Computed values

According to r2SCAN-D4//ωB97X-D3(BJ), the gas-phase ion-pair formation e⁻ + SiMe3(OEt) → SiMe2(OEt)⁺ + CH3⁻ + e⁻ (remark: not checked against measurements) has a thermochemical threshold energy at 0 K of 9.77 eV.